DFT results

Formula & Space group & Method & Remark & Energy of mixing from PbSn3S4 and PbSn3Se4 in the Pm structure [meV/atom] \\
\hline
Pb2Sn6Se7S & Cm & LDA & doubtful: it includes the strain energy of another functional's geometry & 4.434 \\